Compound; Case; Functional; Remark; Result
OH-terminated amorphous InGaZnO4 (6.9 OH nm⁻²); "O atom (in C2H6AlO; bonded to H and Al; accepting an H bond from O) of the adsorbed product of the step O-AlEt2* + H2O → O-AlEt(OH)* + C2H6 (earlier: AlEt3 monomer binds at O-H and loses Et as C2H6), adsorbed at an areal density of 0.86/nm²"; PBEsol ΔSCF on r²SCAN+rVV10 geometries; "its lab check passed, but had no case like this; one small patch, and a learned potential made the glass; the surface is metastable, as it has a lower form; the product may have lower forms"; "O 1s core-level binding energy (CLBE, from the surface's pre-adsorption vacuum level, aligned to one measured peak) 535.64 eV; O 1s core-level shift with respect to the substrate line 1.00 eV"
bare α-quartz SiO2(0001), closed by siloxane bridges; one impact of a neutral 25 eV Ar atom, incident along the normal, aimed at a point 0.1 Å from the highest Si atom, on a line that passes 1.57 Å from O at the top and 1.51 Å from O 0.1 Å below the top, slab at 0 K, depths below the host's highest atom, negative above it; r²SCAN molecular dynamics; one trajectory, not a mean; "kinetic energy (KE) of the substrate atoms at a simulation time of 1.2 fs 0.00 eV; kinetic energy (KE) of the substrate atoms at a simulation time of 7.1 fs 0.00 eV; kinetic energy (KE) of the substrate atoms at a simulation time of 13.1 fs 0.02 eV; kinetic energy (KE) of the substrate atoms at a simulation time of 19.5 fs 0.70 eV; kinetic energy (KE) of the substrate atoms at a simulation time of 24.4 fs 4.07 eV; kinetic energy (KE) of the substrate atoms at a simulation time of 38.5 fs 13.18 eV"